Computed values

Task: estimate the ωB97M-V//r2SCAN+rVV10 result for the ligand transfer F* + Si(CH3)4 → CH3* + SiF(CH3)3, which hands CH3 to a top Sc atom (originally bonded to 5 F) on (100) ScF₃ at the fivefold site (1.62 nm² supercell) (remark: not checked against measurements; the product has a lower form).
Answer: overall reaction energy, separated reactants to separated products 1.59 eV and desorption energy of the gaseous reaction product 1.54 eV